DFT results

Cu self-diffusion along the Σ13 (510)[001] symmetric tilt grain boundary in fcc Cu / r²SCAN (remark: this method missed its lab check) / activation energy for Cu vacancy migration along [001]: 0.32 eV / activation energy for Cu vacancy migration along [1-50]: 1.20 eV / Cu SIA migration energy along [001]: 0.20 eV